Simulation summary

Formula & Space group & System & Functional & Remark & Result \\
\hline
CdTe & F-43m, no. 216 & γ-line for a rigid shift of 1/6[11-2] on the (111) plane, in the glide set, under 3% compressive strain along the plane's normal, counting the work against that constant stress & HSE06 on r²SCAN geometries & not checked against measurements & unstable stacking fault energy γ$_{usf}$ with relaxation only normal to the slip plane 571 mJ/m²; generalized stacking fault energy (GSFE) at the end of the slip path, relaxed only normal to the fault plane 14.0 mJ/m² \\
H-terminated Si(110) & - & reaction SnCl4(g) + H* → SnCl3* + HCl(g) (exchange with a surface group; the two bonds swap partners) at a surface Si atom, 1.25 nm² cell & r²SCAN+rVV10 & - & R(Sn-Si) in the transition-state geometry, new bond 2.81 angstrom; R(Cl-H) in the transition-state geometry, new bond 1.72 angstrom; d(Sn–Cl) at the TS (bond cleaved) 2.63 angstrom; d(Si–H) at the TS (bond cleaved) 1.79 angstrom; lower bound on the TS imaginary frequency 935 cm⁻¹ \\
amorphous phase of In-Ga-Zn-O with 4:2:3 cation stoichiometry & - & Zn atom (bonded to 4 O at 1.92 to 2.07 Å), defect-free, quenched sample 5 & LAK on r²SCAN geometries & such values missed their lab check; a learned potential made the glass & ⁶⁷Zn quadrupole coupling constant (C_Q) -24.7 MHz \\
a-InZnO (In:Zn = 1:3) & - & O atom (neighbours Zn at 1.93 Å (which has 4 O), Zn at 1.94 Å (4 O), Zn at 1.97 Å (4 O), Zn at 1.97 Å (4 O); 2.82 Å from the defect) at an O vacancy (charge 0; the missing O was bonded to 1 In and 3 Zn; nearest metals Zn at 1.7 Å, In at 1.9 Å, Zn at 2.1 Å, Zn at 2.4 Å and Zn at 3.2 Å), 1 eV broadening, energy scale calibrated to ZnO's measured peak & r²SCAN with a full core hole & such values missed their lab check; a learned potential made the glass; it may ionize in a larger cell & O K-edge absorption threshold (taken at a cross-section of 0.25 Mb) 532.39 eV; O K-edge XAS centroid (528–548 eV) 538.87 eV; energy of the 1st of 3 peaks in the oxygen K-edge X-ray absorption spectrum 534.5 eV; position of the 2nd of 3 oxygen K-edge absorption peaks 536.8 eV; energy of the 3rd of 3 peaks in the O K-edge XAS spectrum 543.4 eV \\
α-quartz SiO$_{2}$ & P3$_{2}$21, no. 154 & oxygen–carbon defect pair (O$_{\mathrm{i}}$–C$_{\mathrm{Si}}$), charge +1, spin 1/2, about C1 symmetry, nucleus: Si with 4 O at 1.60 to 1.61 Å, 3.51 Å from the atom with the most spin & PBEsol on HSE06 geometries & - & net spin within the atom's Voronoi cell 0.000 electrons \\
polar orthorhombic (Pca21) ZrO2 with Ga on 6.25% of the cation sites and compensating vacancies on 1.56% of the O sites & - & (001) film at -1% biaxial strain, one quasi-random Zr30Ga2O63 cell & r²SCAN+rVV10 & not checked against measurements & a-axis lattice parameter 5.208 angstrom; lattice constant b 5.000 angstrom; unit-cell dimension along the c axis 5.109 angstrom \\
the reaction Co(Me-amd)2(g) → Co(s) + 2 CH3CN(g) + C2H4(g) + 2 HCN(g) + 3 H2(g) & - & Me-amd: N,N'-dimethylacetamidinate & ωB97M-V with measured sublimation enthalpies & this method missed its lab check & enthalpy change of the reaction at 298 K 3.63 eV \\
dissociative ionization of gaseous Fe(CO)$_{4}$(NH$_{3}$) to Fe(CO)$_{3}$(NH$_{3}$)⁺ + CO + 2e⁻ by electron impact & - & - & r²SCAN-D4//ωB97X-D3(BJ) & not checked against measurements; the double hybrid and the other functionals disagree; a ground state's spin is unsure & 0 K thermochemical limit for the reaction 8.64 eV \\
Al adatom on Au-terminated fluorite AuAl2(100) & - & ideal cut, lowest-energy termination & DFT (PBEsol) & the same calculation in r2SCAN missed its lab check on pure metals' adatoms; its lowest form is 2 × Al vacancy plus 3 × Al adatom; may not be converged with the cell's size; this ideal face wouldn't be stable in equilibrium & E$_{m}$ 0.85 eV; saddle-point energy relative to the unreconstructed defect 0.10 eV \\
aqueous cleavage of the In-O bond of In(OH)2(H2O)-OZn(OH)(H2O)2 (a cluster model of an oxide of In, Ga, Zn or Sn, such as IGZO or ITO) by H2O2 (keeping its O-O bond) & - & 3 further explicit waters, etchant at 1 mol/L, a path on which the metal first binds the new group & ωB97M-V/C-PCM//B3LYP-D4 & this method missed its lab check; the metal has fewer neighbors than in many solids, so may react far more easily than its film; the metal may hold too few waters; ωB97M-V's barriers on metals are below measured ones; forms with a further bridge, which can be much lower, were left out & largest free energy barrier at 25 °C measured from the reactants or any preceding minimum 51.6 kJ mol⁻¹; log10 of the reaction rate per bond in 1/s from the Eyring equation at 25 °C with 1 M etchant 3.8 \\
polar orthorhombic (Pca21) Hf0.5Zr0.5O2 with S on 6.25% of the anion sites & - & stress-free, one quasi-random Hf16Zr16O60S4 cell & r²SCAN+rVV10 & - & mass per unit volume 8.110 g cm⁻³; effective polar phonon frequency 286 cm⁻¹ \\
a-Al$_{2}$O$_{3}$ on a-InGaZnO$_{4}$ & - & Ga atom (bonded to 4 O at 1.88 to 2.15 Å and 1 N at 2.04 Å; bonded to the added N; 1.1 Å into the amorphous InGaZnO4 from the interface) at an O vacancy with added N (charge +1; 0.1 Å into the amorphous InGaZnO4 from the interface) in a stack & PBEsol ΔSCF on HSE06 geometries & atoms' shifts narrowly missed their lab check; one small model of the interface; includes a wider rearrangement of the stack & Ga 2p chemical shift from the average binding energy in the bulk-like region of the amorphous InGaZnO$_{4}$ in the absence of the defect 0.41 eV; gallium 2p chemical shift excluding final-state screening, referred to the average photoemission line inside the amorphous InGaZnO$_{4}$ film without the defect 0.43 eV; final-state contribution to the Ga 2p core-level shift relative to the mean line inside defect-free amorphous InGaZnO$_{4}$ -0.02 eV \\
Si$_{3}$H$_{8}$_ad → SiH$_{3}$SiHSiH$_{3}$_ad + H_ad on TiSi$_{2}$(021) (C49 phase, Si termination, axes b > c > a) & - & - & RPBE//rev-vdW-DF2 & not checked against measurements; an adsorbate has partly split & reaction energy E$_{rxn}$, non-interacting separate adsorbates -0.89 eV \\
α-Al$_{2}$O$_{3}$ & R-3c, no. 167 & hydrogen–carbon defect pair (H$_{\mathrm{i}}$–C$_{\mathrm{Al}}$), charge +2, C1 symmetry & PBEsol at r²SCAN's lattice & may depend on the cell's size and k-points & H–O bond length at the defect 1.043 angstrom; H...O separation between the hydrogen of the defect and the closest acceptor it points towards 1.552 angstrom; mean C–O distance (defect C to 3 O neighbours) 1.293 angstrom \\
Mo(CO)4 adsorbed on Si-terminated tetragonal MoSi2(112) & - & - & rev-vdW-DF2 & this method missed its lab check; some starts fell apart, so it may be short-lived & reaction energy to form it from solid molybdenum and gaseous CH$_{4}$, H$_{2}$O and H$_{2}$ 6.00 eV \\
an adlayer of BH on Rh(111) & - & 1.01 nm² cell & rev-vdW-DF2 & - & work function Φ at 7.9 nm⁻² 5.62 eV; average Bader charge per adsorbate at a coverage of 7.9 nm⁻² 0.27 e; work function Φ at 9.9 nm⁻² 5.63 eV; average Bader charge per adsorbate at a coverage of 9.9 nm⁻² 0.28 e; work function Φ at 11.9 nm⁻² 5.62 eV; average Bader charge per adsorbate at a coverage of 11.9 nm⁻² 0.28 e \\